First-principles data

Formula; Space group; System; Method; Result
(001)-oriented AsNpSe surface; P21/m, #11; terminated by Se over Np; r²SCAN; surface energy σ 0.46 J m-2
(100)-oriented Li4O5Ta surface; I4/m, #87; terminated by Li over O; r²SCAN; WF 5.76 eV